Simulation summary

We ran HSE06//r2SCAN+rVV10 on a single Ti adatom on bare InAs(110) (remark: the same calculation in r2SCAN+rVV10 missed its lab check on barriers; the adatom is metastable, as it's lower once it enters or rearranges the surface; it may sink or react before it hops; it lies within the top layers, so is no ordinary adatom; functionals disagree on its spin) and found that its hopping diffusion barrier in the easiest direction is 1.280 eV.
When an isolated B adatom on Rh(110) is calculated with RPBE (remark: the same calculation in r2SCAN+rVV10 missed its lab check on barriers), the hopping diffusion barrier in the easiest direction is 0.460 eV and the hopping diffusion barrier in the second easiest direction is 1.239 eV.